According to PET-MAD-S 1.6 (machine-learned potential), ordered PdSe0.5S0.5 [P42, #77] has a transverse speed of sound in a polycrystal of 1.947 km/s and an elastic Debye temperature of 247.2 K.
At the N12 level, VIr2Te6 [C2/m, #12] shows a density of states within about 0.4 eV of the Fermi level of 0.574 states/eV per atom, a spin polarisation near the Fermi level of 25.75 % and a largest spin moment on one atom of 1.423 μB.
At the Stillinger-Weber (force field) level, HgZn2SSe2 [Imm2, #44] (remark: without LO-TO splitting) shows a highest zone-center phonon frequency of 426 cm⁻¹.
At the EAM (force field) level, the (0001) face of Pt7Ag2 [P-31m, #162] (slab thickness = 6.9 Å) shows a surface energy of 2.55 J/m².
According to r2SCAN+D3(BJ), PbMn2Br6 [C2/m, #12] has a volume of 29.9 Å³ per atom.
At the DFT (r2SCAN) level, CaBi2O4 [C2/m, #12] shows a volume of 17.3 Å³ per atom.
At the DFT (PBEsol) level, Zr3V2Ag [P4/mmm, #123] shows an elastic constant C33 of 147.0 GPa, an elastic constant C44 of 39.33 GPa, a Poisson's ratio (Hill average) of 0.386, a longitudinal speed of sound in a polycrystal of 4.696 km/s, a transverse speed of sound in a polycrystal of 2.025 km/s and an elastic Debye temperature of 259.2 K.
According to hybrid DFT (HSE06), a neutral Y-on-Pt antisite (5-fold site) in Y2Pt3CuGe4 [P-4m2] (30-atom cell) has a density of states within about 0.4 eV of the Fermi level of 0.303 states/eV per atom.
According to hybrid DFT (HSE06), W substituting for Ti (site 1 of 2) in Ti4MoC5 [R-3m] (1 in 16) (remark: doubtful: it includes the strain energy of another functional's geometry) has a substitution energy of 1.61 eV.
At the optPBE-vdW level, the I_Se defect in Mg2CuGaSe4 [I-42m, #121] (substitution level 1/20) shows a substitution energy of 1.08 eV.
According to r2SCAN+SOC, Zr substituting for Ti (site 4 of 4) in Hf3Ti4N7 [I4mm] (12.5% Zr) has a density of states within about 0.4 eV of the Fermi level of 0.384 states/eV per atom.
According to DFT (r2SCAN), the (100) face of KLiZnTe2 [C2/m, #12] (slab thickness = 12.0 Å) has a computed smallest direct gap of 2.026 eV.
According to DFT (PBEsol), Ca2Au3Al4Si2 [Cmmm, #65] has a volume of 19.3 Å³ per atom.
According to HSE12s, the (110) surface of AuSb [Fm-3m] (8.0 Å film) (remark: doubtful: it includes the strain energy of another functional's geometry) has a surface energy of 0.53 J/m².
According to TASK, the Sb_Ti defect in a sheet of Hf2TiSe6 (substitution level 1/4) has a computed widest gap near the Fermi level of 0.859 eV and a computed gap between filled and empty levels of 0.000 eV.
At the r2SCAN+D3(BJ) level, the P_O defect (site 5 of 7) in Zn3Mo2O9 [P21/m, #11] (substitution level 1/36) shows a computed gap between filled and empty levels of 0.920 eV.